| Compound | Space group | Case | Method | Remark | Result |
|---|---|---|---|---|---|
| T-phase (P42/nmc) Hf0.5Zr0.5O2 (110) film with 6 layers of metal ions and vacuum on both sides | - | Miller indices referred to a 3.6 × 3.6 × 5.2 Å cell, alternating Hf and Zr planes, 1 NH3 adsorbed per 26 Å² cell on each surface | PBEsol on r2SCAN+rVV10 geometries | not checked against measurements | energy of the parent bulk crystal relative to the bulk monoclinic (P21/c) phase 106.6 meV per cation |
| hexagonal MoSi2 | - | phosphorus interstitial (P_i) | HSE06 + a hydrogenic model with r2SCAN's band mass | an unsure finite-size correction; a lower state may be missing; this method missed its lab check | charge-state transition level (0/1-) referenced to the VBM 0.00 eV; charge-state transition level (0/1-) under the CBM 0.54 eV |
| β-Si3N4(0001) with surface group densities of 6.0 nm⁻² (OH) and 6.0 nm⁻² (NH) | - | bis(acetylacetonato)dicarbonylruthenium adsorbed, 1.50 nm² periodic slab model | transition-state theory on rev-vdW-DF2//r2SCAN+rVV10 | not checked against measurements; the slab has a lower form | decadic logarithm of the molecular desorption rate constant in s⁻¹ at 150 °C 12.0 |
| vacancy-compensated Cr-doped ZrO2 (monoclinic, P21/c) with 18.8% Cr on cation sites and 4.69% vacancies on O sites | - | σ = 0, single SQS configuration, Zr26Cr6O61 | DFT (PBEsol) | not checked against measurements | shortest edge length of the pseudo-cubic unit cell 5.099 Å; b_pc (a_pc ≤ b_pc ≤ c_pc) 5.117 Å; pseudocubic long-axis length 5.265 Å |
| Cu (111), bare | - | reaction Ru(EtCp)(NC4H4) → Ru(EtCp)* + NC4H4* (Ru(EtCp)(NC4H4) = (ethylcyclopentadienyl)(pyrrolyl)ruthenium), 0.88 nm² surface unit cell, gas-phase pressure of 10 Pa | transition-state theory on optB88-vdW//r2SCAN+rVV10 | r2SCAN+rVV10 missed its lab check on sticking probabilities; a lower, reacted state exists; crowded by its periodic images; the product can fall back, so it assumes a further step that takes 1 s | log₁₀ of the net reaction rate per surface site (s⁻¹) at 150 °C, side reactions ignored -5.8; log₁₀ of the net reaction rate per surface site (s⁻¹) at 250 °C, side reactions ignored -5.0; log₁₀ of the net reaction rate per surface site (s⁻¹) at 350 °C, side reactions ignored -6.1; log₁₀ of the net reaction rate per surface site (s⁻¹) at 450 °C, side reactions ignored -7.0 |
| CH3CO adsorbed on W(110) | - | - | rev-vdW-DF2 | - | net charge of the adsorbed species by Bader analysis -1.21 e; work-function difference between the surface with and without the adsorbate, one adsorbate per 1.14 nm² -0.26 eV; maximum harmonic vibrational wavenumber of the adsorbate 2995 cm^-1 |
| gadolinium-doped wurtzite AlN (16.7% of cation sites) | - | (0001) layer under equibiaxial strain of +1%, one Al40Gd8N48 special quasi-random cell, domain-wall-free polarity inversion through the h-BN-like layered structure | DFT (PBEsol) | the same calculation in r2SCAN+rVV10 missed its lab check; real films switch at far lower fields | theoretical intrinsic coercivity from the steepest slope of the polarization-reversal path, forward 28.0 MV/cm; backward-switching intrinsic E_c, from the steepest gradient of the energy–polarization path 27.5 MV/cm |
| neutral Ba atom interacting with a neutral Os atom in vacuum | - | lowest-lying state found, measured from the free-atom dissociation limit | scalar-relativistic MP2 | not checked against measurements; lacks spin-orbit coupling, which matters here | interaction energy ΔE_int at 1.2 Å 128.6 eV; interaction energy ΔE_int at 1.3 Å 79.90 eV; interaction energy ΔE_int at 1.4 Å 48.90 eV; interaction energy ΔE_int at 1.5 Å 29.02 eV; interaction energy ΔE_int at 1.6 Å 16.24 eV; interaction energy ΔE_int at 2.2 Å -1.966 eV |
| ZnTe | F-43m | Cr on Zn's site | r2SCAN+rVV10 | - | Bader charge on Cr for defect charge state q = +1 0.99 e; Bader charge on Cr for defect charge state q = 0 0.91 e; Bader charge on Cr for defect charge state q = -1 0.69 e |
| aqueous conversion of [Ti(OH)4(H2O)2] and C6H5NO2 into [Ti(C6H4NO2)(OH)3(H2O)] with elimination of 2 H2O | - | ligand, in any protonation state: picolinate | PBE0-D3(BJ)/SMD//B3LYP-D4 with 12 explicit outer waters | not checked against measurements, and ωB97M-V/SMD's mean absolute error on binding constants is 1.8 log units | log K_eq at 25 °C 11.0 |
| orthorhombic RbAu3Ga2 | Pnma, No. 62 | relaxed using the r2SCAN functional, b the shortest axis and a the longest | PBEsol + Boltzmann transport with a constant relaxation time | the same calculation in r2SCAN missed its lab check on Hall coefficients for a constant mean free path; so anisotropic that a polycrystal's value can lie far from the mean | normal Hall coefficient at 295 K (low field along a, negative for n-type conduction) -1.31 ×10⁻¹⁰ m³/C; ordinary low-field Hall coefficient R_H for B ∥ b at 295 K (negative for electrons) 22.9 ×10⁻¹⁰ m³/C; ordinary Hall coefficient R_0 in the low-field limit (T = 295 K, H ∥ c, negative for electrons) 3.75 ×10⁻¹⁰ m³/C; direction-averaged initial slope dρ_H/dB of the ordinary Hall resistivity at 295 K (negative if electron-like) 8.45 ×10⁻¹⁰ m³/C |
| V(001)/P4mm-PbTiO3(001)/V(001) junction in short circuit | - | 16 cation planes thick, ending in TiO2 below and PbO above, bcc V strained to fit the film, abrupt single-domain model, polarized away from the top interface | HSE06 band edges on the r2SCAN+rVV10 line-up | this method missed its lab check; the electrode is strained by up to 7.9%; sensitive to the k-mesh; carriers spilled into the film in r2SCAN+rVV10, so barriers and fields reflect a pinned band edge, not the interface | electron barrier Φ_e at the interface with negative bound polarization charge 0.47 eV; electron SBH at the interface on the head side of the polarization vector 0.20 eV; hole Schottky barrier height with polarization pointing away from the interface 2.44 eV; p-type SBH (polarization into the interface) 2.71 eV |
| gas-phase electron-impact dissociative ionization e + RuCl(CO)4 → Ru(CO)4⁺ + Cl + 2e | - | - | B2GP-PLYP-D3(BJ)//ωB97X-D3(BJ) | not checked against measurements | thermochemical threshold at 0 K 10.39 eV |
| the gas-phase dissociative electron attachment e⁻ + MoCl2(NMe2) → MoCl2 + NMe2⁻ | - | - | B2GP-PLYP-D3(BJ)//ωB97X-D3(BJ) | not checked against measurements | thermochemical threshold at 0 K 3.09 eV |
| gas-phase DEA reaction e⁻ + TiI → Ti + I⁻ | - | - | PBE0-D3(BJ)//ωB97X-D3(BJ) | not checked against measurements; a ground state's spin is unsure | thermochemical threshold at 0 K 0.37 eV |
| clean (100)-oriented TiN surface | - | (2,4-dimethylpentadienyl)(ethylcyclopentadienyl)ruthenium adsorbed on a full inhibitor layer of acetylacetone (enol) (bound by Hacac → C5H7O2* + ½ H2; 3.4 per nm²), less one molecule per cell,, 1.78 nm² surface unit cell, gas-phase pressure of 10 Pa | transition-state theory on r2SCAN+rVV10 | not checked against measurements; its electronic state is in doubt; with estimated vibrations | log10 of the equilibrium fractional coverage by the intact molecule at 250 °C, ignoring reactions -10.1 |